Simulation summary

lithium hexafluoroplumbate(IV) (Li2PbF6) (P321) by LDA (remark: doubtful: it includes the strain energy of another functional's geometry) -> formation energy -2.61 eV per atom
Au3AlSbBi (P21/m) by PBEsol -> formation energy -0.14 eV per atom